First-principles data

Task: estimate the DD-PBE0 on HSE06 geometries result for the Si–Hf complex (Si_Al–Hf_Al) in theta-Al2O3 (space group No. 12) (charge +1, spin 1/2, on the Al site with 4 O at a mean 1.77 Å and the Al site with 6 O at a mean 1.93 Å, about Cs symmetry, nucleus: Al with 6 O at 1.84 to 2.01 Å, 4.38 Å from the atom with the most spin) (remark: this charge is never the stable one).
Answer: site spin magnetisation (Voronoi-cell integration) 0.007 electrons

Q: What does r2SCAN on r2SCAN+rVV10 geometries give for a surface O atom (bonded to Si; accepting an H bond from N, accepting an H bond from O; 0.4 Å below the adsorbate-free surface's top heavy atom) beside reacted SiMe3(NMe2) (turned into C5H16NSi (with H from the slab, with no bond to the surface)) on hydroxylated α-quartz SiO2(10-10) with 7.6 vicinal silanol groups per nm² (coverage = 0.76/nm2) (remark: other products may be lower)?
A: The O Bader charge (ground state) is -1.51 e and the final-state Bader charge of O, including the core-hole charge is -0.85 e.

Q: What does harmonic transition-state theory on r2SCAN+rVV10//rev-vdW-DF2 give for the reaction Co(Me-amd)2* → Co(CH3NC(CH2)NCH3)(Me-amd)* + H* on Si-terminated CoSi2(111) precovered with 8.1 H per nm² (1.49 nm² cell, Me-amd: N,N'-dimethylacetamidinate) (remark: the same calculation in rev-vdW-DF2 missed its lab check on clean surfaces' barriers; it may split as it lands; the layer has a lower arrangement that the search missed; may be too fast, as any rise to the separated fragments isn't counted; may be bound too weakly, as this method favours another spin)?
A: The log10 of the forward rate constant in s⁻¹ at 200 °C is -2.1, the log10 of the forward rate constant in s⁻¹ at 300 °C is 0.3 and the log10 of the forward rate constant in s⁻¹ at 400 °C is 2.0.

Q: What does HISS give for the Mg–B complex (Mg_Si–B_C) in 4H-SiC (Si_h–C_k site pair, total magnetization 1 μ_B (q = 0) and 0 μ_B (q = -1)) (remark: one charge is never the lowest (negative U); from an extrapolated curve; such barriers missed their lab check, and real ones can be far lower)?
A: The classical activation energy for hole capture at charge -1, from the CC diagram is 0.17 eV.

Task: estimate the PBEsol on HSE06 geometries result for the Mg–Li complex (Mg_Zn–Li_Zn) in wurtzite ZnO (charge 0, spin 1/2, about Cs symmetry, nucleus: Zn with 4 O at 1.93 to 2.02 Å, 2.02 Å from the atom with the most spin) (remark: another electronic state than HSE06's; the isotropic part lacks core polarization).
Answer: a_iso(⁶⁷Zn) -9.55 MHz and Zn-67 anisotropic HFCC A_dip (A∥ = A_iso + 2A_dip) 2.16 MHz

Task: estimate the TASK on r2SCAN geometries result for InAlP2:Zn (P-4m2, [Zn] = 6.8×10²⁰ cm⁻³, 6.25% of Al sites) (ordered alloy supercell, periodic charge-neutral doping, pristine r2SCAN lattice constants, SOC not included) (remark: not checked against measurements).
Answer: height of the conduction valley at 0.21 of the Γ-to-Z distance above the conduction band minimum in the pristine host 0.113 eV, doping-induced change in the energy of the conduction valley at 0.21 of the way along Γ→Z relative to the CBM -0.012 eV, conduction valley energy at R relative to the CB edge, undoped host 0.117 eV and doping-induced change in the R conduction-valley energy relative to the CBM -0.028 eV

Task: estimate the DFT-r2SCAN result for a Zn atom (with a share of the trapped electrons; neighbours O at 2.02, 2.04 and 2.04 Å; nearest metal In at 2.57 Å; 2.3 Å from the defect) at interstitial H (charge -1; as a hydroxyl; nearest metals Zn at 2.3 Å, Ga at 2.3 Å, In at 2.5 Å, Ga at 2.8 Å and Ga at 3.0 Å) in a-InGaZnO (In:Ga:Zn = 1:4:1) (remark: not checked against measurements; a learned potential made the glass; metals trap two of the electrons, and in HSE06 such forms are almost never as stable as charge +1; without the cell's charged background, about 0.2 eV higher per unit of positive charge; with the core hole its sign may differ).
Answer: initial-state Zn 1s core-level shift (CLS) from the mean Zn binding energy in the defect-free film 0.73 eV and initial-state contribution to the Zn 1s binding energy shift, referenced to the same atom with no defect present 0.55 eV

Task: estimate the DFT-PBEsol result for the band of the Si-H stretch of SiH bonded to four Mo (one mode per cell) at the reacting site before the step SiH2* → SiH* + H* (earlier: SiH4 dissociates at its bond to H, then the fragment gives H to the face) on Mo(110) with no preadsorbed species (cell area 1.1 nm²).
Answer: average length of the stretching bonds 1.501 angstrom

Q: What does DFT-r2SCAN give for a Zn atom (bonded to 4 O; 3.13 Å from the defect) at an O vacancy holding one H (charge -1; as H on metal; the missing O was bonded to 4 Zn; nearest metals Zn at 1.9 Å, Zn at 1.9 Å, Zn at 2.0 Å, Zn at 2.5 Å and In at 3.0 Å) in In-Zn-O in the amorphous phase (In:Zn at. ratio 1:5) (remark: not checked against measurements; a learned potential made the glass; it may ionize in a larger cell; metals trap two of the electrons, and in HSE06 such forms are almost never as stable as charge +1; without the cell's charged background, about 0.2 eV higher per unit of positive charge; with the core hole its sign may differ)?
A: The initial-state Zn 1s core-level shift (CLS) from the mean Zn binding energy in the defect-free film is 0.07 eV and the initial-state contribution to the Zn 1s binding energy shift, referenced to the same atom with no defect present is -0.06 eV.

Q: What does r2SCAN+rVV10 give for α-PbO2-type TiO2 with 1 Bi for Ti and 1 Ta for Ti in 16 formula units (lowest arrangement found, stress-free) (remark: this method missed its lab check; the rutile cell can't hold a distortion that may lower it; these methods wrongly put other TiO2 phases below rutile; the α-PbO2-type cell's phonons weren't tested)?
A: The energy with the rutile phase taken as zero is -49.4 meV per formula unit.

Q: What does r2SCAN+rVV10 give for Pca2₁ ZrO2 with 3.12% Be on cation sites, compensated by vacancies on 1.56% of O sites ((001) layer under equibiaxial strain of 0%, one Zr31BeO63 special quasi-random cell, domain-wall-free switching with interchange of spacer and polar sublayers)?
A: The mean anion travel with respect to the cation sublattice is 0.493 angstrom and the path-averaged effective charge of an anion is -2.02 e.

Task: estimate the r2SCAN molecular dynamics result for one impact of a neutral 50 eV Ar atom on Si(111), with one CH3 on each top Si atom (incident along the normal, aimed at a point 0.1 Å from the highest Si atom, on a line that passes 0.96 Å from H 2.3 Å above the top and 0.99 Å from H 2.3 Å above the top, slab at 0 K, depths below the host's highest atom, negative above it) (remark: one trajectory, not a mean).
Answer: projectile KE after 28 fs 6.55 eV, projectile KE after 40.7 fs 4.11 eV, projectile KE after 73.4 fs 1.61 eV, projectile KE after 143.6 fs 0.45 eV, projectile KE after 224.1 fs 0.07 eV and projectile KE after 304.7 fs 0.55 eV